DFT results

r2SCAN run on HgPdTl2I6 in C2/m finished: mean first-shell distance ⟨R⟩ for the I site = 2.639 Å
r2SCAN run on CsI2 in C2/m finished: mean first-shell distance ⟨R⟩ for the I site = 3.089 Å